MgRuGa in Pmmm, +0.8% biaxial strain in the (100) plane by vdW-DF-C09 -> lowest optical-branch frequency at the BZ center (negative for an imaginary mode) 144.1 1/cm
ScZr2 in I4/mmm, #139 by MACE-MPA-0 (machine-learned potential) -> enthalpy of formation 0.0 eV atom⁻¹
CsTaO3 in Cmmm, #65 by HSE -> enthalpy of formation -2.5 eV atom⁻¹
Ga3AlAs3Sb in Amm2 by GGA-PBEsol -> vt (polycrystal) 2.766 km/s, θD from the mean sound velocity 316.4 K
SrPbCl4 in R-3m, #166, 1/1 superlattice by LDA -> bulk modulus B 49 GPa
Ga3AsSb2 in P-3m1 by PET-MAD-S 1.6 (machine-learned potential) -> enthalpy of formation 0.0 eV atom⁻¹
Co2NiGe2 in R3m, -1.6% uniaxial strain along [11-20] by r²SCAN -> cell volume per atom 12 Å3/atom
RbSr2TaO5 in Immm, on the lattice of RbBa2TaO5 by evGW0@r²SCAN -> calculated band gap Eg 4.9 eV
Al2CTe in P-4m2 by GGA-PBEsol -> enthalpy of formation 0.0 eV atom⁻¹
Sr2Ir in Fm-3m, #225 by LDA -> elastic modulus C44 11.09 GPa, Poisson's ratio (Voigt–Reuss–Hill average) 0.325, isotropic aggregate VP 3.236 km/s, vt (polycrystal) 1.649 km/s, θD from the mean sound velocity 178.8 K
Mo3V in Cmcm, #63 by HSE (remark: doubtful: it includes the strain energy of another functional's geometry) -> enthalpy of formation -0.1 eV atom⁻¹
Na2AgCuSe2 in P-6m2 by HSE (remark: without LO-TO splitting) -> maximum zone-center phonon frequency (no LO-TO splitting) 201 1/cm